DFT results

initially bare amorphous InGaZnO4, then modified (O replaced by 2 Br: 0.9 per nm²), recoil ejection of ZnBr from the surface, kick along the outward normal to the group ZnBr as a whole with ligands that it shared with its neighbours, which has 2 Zn-O, 1 Zn-Br and 1 Br-Zn bonds to the surface and whose Zn lies 1.53 Å below the highest atom, 1.16 nm² cell at 0 K, one trajectory after a recoil of 12.58 eV by r2SCAN molecular dynamics (remark: a learned potential made the glass) -> force on the ZnBr group directed back towards the surface at 106.15 fs 2.49 eV/Å, force on the ZnBr group directed back towards the surface at 130.15 fs 2.2 eV/Å, force on the ZnBr group directed back towards the surface at 157.14 fs 1.23 eV/Å, force on the ZnBr group directed back towards the surface at 187.14 fs 0.34 eV/Å